Calculated properties

We ran r2SCAN+rVV10 on the reaction O-Hf(OMe)3* + H2S → O-Hf(OMe)2(SH)* + MeOH (co-reactant's ligand exchange; following O-H* + Hf(OMe)4 → O-Hf(OMe)3* + MeOH; the grafted Hf is bonded to one O and one OH of the surface) on α-cristobalite SiO2(101) surface with a single-silanol density of 4.9 nm⁻² (surface cell area 1.63 nm²) (remark: this method missed its lab check on barriers) and found that its surface reaction barrier from the adsorbed reactant, E_act is 0.21 eV, its ΔE‡ measured from the infinitely separated reactants is -0.27 eV, its ΔE‡_rev (adsorbed products) is 0.32 eV and its overall kinetic barrier for reaction and desorption (largest cumulative climb between any state and a later one) is 0.89 eV.

We ran r2SCAN+rVV10 on the reaction Si-H* + AlMe3 → Si-AlMe2* + CH4 (ligand exchange on a hydrogen-ended surface) on Si(111), with one H on each top Si atom (1.15 nm² cell) (remark: not checked against measurements) and found that its E(TS) − E(adsorbed reactants) is 0.96 eV, its energy of the activated complex with the isolated reactants taken as zero is 0.54 eV, its ΔE‡_rev (adsorbed products → TS) is 1.41 eV and its overall kinetic barrier (largest E_later − E_earlier over all pairs of states, counting desorption) is 0.96 eV.